| crystal | space group | method | result |
|---|---|---|---|
| HfTaV$_2$Ge$_2$ | P4mm, no. 99 | r2SCAN | electrons per atom (filled shells, Ge 4s) 1.3; band centre from the Fermi level (filled shells, Ge 4s) -9.86 eV; electrons per atom (filled shells, Ge 4p) 3.1; band centre from the Fermi level (filled shells, Ge 4p) -3.76 eV |
| Sr2Cu2FeAlO7 | Ima2 | r²SCAN+U | electrons per atom (filled shells, Cu 3d) 9.2; band centre from the valence band top (filled shells, Cu 3d) -3.57 eV; electrons per atom (filled shells, Fe 3d) 5.7; band centre from the valence band top (filled shells, Fe 3d) -4.98 eV; electrons per atom (filled shells, Al 3p) 0.7; band centre from the valence band top (filled shells, Al 3p) -4.19 eV |
| Fe$_3$AlGe | R-3m, no. 166 | r2SCAN | electrons per atom (filled shells, Fe 3d) 6.8; band centre from the Fermi level (filled shells, Fe 3d) -2.60 eV; electrons per atom (filled shells, Al 3p) 2.3; band centre from the Fermi level (filled shells, Al 3p) -3.46 eV; electrons per atom (filled shells, Ge 4s) 1.5; band centre from the Fermi level (filled shells, Ge 4s) -8.95 eV |
| Na$_3$ScCr$_2$S$_6$ | C2/m, no. 12 | r2SCAN | electrons per atom (filled shells, Sc 3d) 1.6; electrons per atom (filled shells, Cr 3d) 4.6; band centre from the valence band top (filled shells, Cr 3d) -1.87 eV; electrons per atom (filled shells, S 3p) 4.9; band centre from the valence band top (filled shells, S 3p) -2.35 eV |